Q: What does DD-RSH-CAM with spin-orbit coupling give for Ag2GeSeS2 (Cmc21)?
A: The calculated excess of the least direct gap over the band gap by DD-RSH-CAM is 0.00 eV.